r2SCAN+U gives inverse spinel NiMn2O4 (Imma) a hole mass (along a) of 2.6 m_e, a hole mass (along b) of 2.7 m_e and a hole mass (along c) of 8.3 m_e.
r2SCAN meta-GGA gives RuSbAs (Pmn2_1) a hole mass (along c) of 0.54 m_e, a hole mass (along b) of 1.1 m_e and a hole mass (along a) of 1.3 m_e.
r2SCAN+rVV10 gives AuAsTe2 (P2) a hole mass (at 4° from a) of 0.077 m_e, a hole mass (at 4° from the normal to the ab plane) of 0.48 m_e and a hole mass (along b) of 1.9 m_e.
r2SCAN+rVV10 gives AgCrP2S6 (P2/c) a hole mass (at 23° from the normal to the ab plane) of 1.6 m_e, a hole mass (along b) of 2.2 m_e and a hole mass (at 23° from a) of 2.4 m_e.
r2SCAN meta-GGA predicts that La2SiO5 (P2_1/c) has a hole mass (along a) of 2.7 m_e.
r2SCAN meta-GGA gives CsH3P2O6 (P-1) a hole mass (at 11° from [011]) of 9.5 m_e and a hole mass (at 11° from the normal to the bc plane) of 44 m_e.
r2SCAN meta-GGA gives In5GaS6 (P21/m) a hole mass (at 2° from [101]) of 0.38 m_e, a hole mass (along b) of 0.51 m_e and a hole mass (at 26° from a) of 5.2 m_e.
r2SCAN meta-GGA gives BaMgAsH (P3m1) a hole mass (in the ab plane) of 0.58 m_e and a hole mass (along c) of 1.4 m_e.
r2SCAN meta-GGA gives CaLaCuSe2S (Cmcm) a hole mass (along a) of 1.4 m_e, a hole mass (along b) of 1.8 m_e and a hole mass (along c) of 2.4 m_e.
r2SCAN meta-GGA predicts that Li2MgBr4 (Cmmm) has a hole mass (along a) of 1.4 m_e, a hole mass (along b) of 2.0 m_e and a hole mass (along c) of 2.7 m_e.
r2SCAN+rVV10 predicts that C10H8N2O4Zn (P-1) has a hole mass (at 22° from [110]) of 4.7 m_e, a hole mass (at 5° from [1−10]) of 9.8 m_e and a hole mass (at 5° from the normal to the ab plane) of 19 m_e.
r2SCAN+rVV10 predicts that CaAg2PuCl8 (P2/m) has a hole mass (along b) of 1.6 m_e and a hole mass (at 20° from the normal to the bc plane) of 21 m_e.